Calculated properties

PBEsol, Reuss's bound at 300 K run on Ca1 N2 Zr1 (R-3m) finished: Reuss lower bound on the bulk modulus at T = 300 K from GGA-PBEsol = 167.7 GPa
PBEsol, Reuss's bound at 300 K run on Cd3 Tb1 (P6_3/mmc) finished: Reuss lower bound on the bulk modulus at T = 300 K from GGA-PBEsol = 62.7 GPa
PBEsol, Reuss's bound at 300 K run on B2 Be1 C2 (Pmmn) finished: Reuss lower bound on the bulk modulus at T = 300 K from GGA-PBEsol = 163.5 GPa
PBEsol, Reuss's bound at 300 K run on ThIr2Si2 (I4/mmm) finished: Reuss lower bound on the bulk modulus at T = 300 K from GGA-PBEsol = 198.6 GPa